DFT results

Compound, System, Method, Remark, Result
CHCHCCHCHCHCCO(ads) → CHCHCCHCHCHC(ads) + CO(ads) on Rh(100), -, harmonic transition-state theory on r2SCAN+rVV10//rev-vdW-DF2, the same calculation in rev-vdW-DF2 missed its lab check on barriers, "log10 of the forward rate constant in s⁻¹ at 200 °C 7.1; log10 of the forward rate constant in s⁻¹ at 300 °C 8.2; log10 of the forward rate constant in s⁻¹ at 400 °C 9.0; log10 of the reverse rate constant in s⁻¹ at 300 °C, per site at unit coverages 0.4"
IrF3* dissociation to IrF2* + F* at the (100) surface of iridium, -, harmonic transition-state theory on optB88-vdW//rev-vdW-DF2, the same calculation in rev-vdW-DF2 missed its lab check on barriers; further bonds break past the saddle, "log10 of the forward rate constant in s⁻¹ at 200 °C 9.7; log10 of the forward rate constant in s⁻¹ at 300 °C 10.4; log10 of the forward rate constant in s⁻¹ at 400 °C 10.9; log10 of the reverse rate constant in s⁻¹ at 300 °C, per site at unit coverages 4.8"
cyclo[C(O)CH2CH2CCHCH2CH2CH]* + O* → cyclo[C(O)CCH2CH2CHCCH2CH2]* + OH* on Pt(111), -, harmonic transition-state theory on rev-vdW-DF2, this method missed its lab check on barriers, "200 °C forward rate constant per site at unit coverages, log10(k/s⁻¹) 3.4; 300 °C forward rate constant per site at unit coverages, log10(k/s⁻¹) 5.1; 400 °C forward rate constant per site at unit coverages, log10(k/s⁻¹) 6.3; log10 of the reverse rate constant in s⁻¹ at 300 °C, per site at unit coverages 4.1"
the reaction HCOOH* → COOH* + H* on Ru(10-15) precovered with 8.9 CO per nm², 1.35 nm² cell, harmonic transition-state theory on optB88-vdW//rev-vdW-DF2, "the same calculation in rev-vdW-DF2 missed its lab check on clean surfaces' barriers; the layer rearranges into a higher form than its reference, and a lower one may exist; the barrier may be too high, as the path starts above the reactants' lowest state; the search may have missed a lower arrangement of the layer", "log10 of the forward rate constant in s⁻¹ at 200 °C 7.6; log10 of the forward rate constant in s⁻¹ at 300 °C 8.5; log10 of the forward rate constant in s⁻¹ at 400 °C 9.1; log10 of the reverse rate constant in s⁻¹ at 300 °C, per site at unit coverages 7.2"